Calculated properties

Compound; Space group; System; Theory; Remark; Result
CoPt4Ni4(100) surface; No. 139; 11.9 Å thick film; HISS; -; "density of states within about 0.2 eV of the Fermi level 0.282 states/eV per atom; spin polarisation near the Fermi level -14.95 %; largest spin moment on one atom 2.531 μB"
ScGeTe3; No. 11; sheet, layer count 1; TM; -; density of states within about 0.2 eV of the Fermi level 0.373 states/eV per atom
CTa2; -; (11-20) film, approx. thickness 8 Å, Sc instead of the outermost Ta; r2SCAN; -; density of states within about 0.2 eV of the Fermi level 0.762 states/eV per atom
BaRuIrGe2(100) surface; No. 119; 4.3 Å thick film; HSE06; doubtful; density of states within about 0.2 eV of the Fermi level 0.650 states/eV per atom